Calculations on tetragonal LaScO$_2$S [P4mm] with r2SCAN yield an elastic stiffness constant C$_{11}$ of 193 GPa, an elastic stiffness constant C$_{12}$ of 69.9 GPa, an elastic stiffness constant C$_{13}$ of 70.1 GPa, an elastic stiffness constant C$_{33}$ of 114 GPa, an elastic stiffness constant C$_{44}$ of 23.3 GPa and an elastic stiffness constant C$_{66}$ of 83.0 GPa.

With r2SCAN, we obtain for Y3Zn4In2 [C2/m] an elastic stiffness constant C$_{44}$ of 59.0 GPa, an elastic stiffness constant C$_{55}$ of 35.8 GPa, an elastic stiffness constant C$_{66}$ of 54.3 GPa, an elastic stiffness constant C$_{15}$ of -16.9 GPa, an elastic stiffness constant C$_{25}$ of 5.0 GPa and an elastic stiffness constant C$_{35}$ of -14.3 GPa.

With r2SCAN+rVV10, we obtain for monoclinic NiZr$_2$Te$_4$ [Cm] an elastic stiffness constant C$_{44}$ of 46.0 GPa, an elastic stiffness constant C$_{55}$ of 42.4 GPa, an elastic stiffness constant C$_{66}$ of 24.7 GPa, an elastic stiffness constant C$_{15}$ of -5.6 GPa, an elastic stiffness constant C$_{25}$ of 6.0 GPa and an elastic stiffness constant C$_{35}$ of -4.6 GPa.

With r2SCAN, we obtain for monoclinic Y$_2$Ni$_2$Si [C2/c] an elastic stiffness constant C$_{44}$ of 37.4 GPa, an elastic stiffness constant C$_{55}$ of 46.7 GPa, an elastic stiffness constant C$_{66}$ of 42.8 GPa, an elastic stiffness constant C$_{15}$ of -9.0 GPa, an elastic stiffness constant C$_{25}$ of 4.5 GPa and an elastic stiffness constant C$_{35}$ of -19.0 GPa.